DFT results

crystal & symmetry & system & method & average volume per atom [A^3/atom] \\
\hline
ordered Cd0.75Zn0.25Se & Cm & +2% biaxial strain parallel to (010) & DFT (PBEsol) & 27.2 \\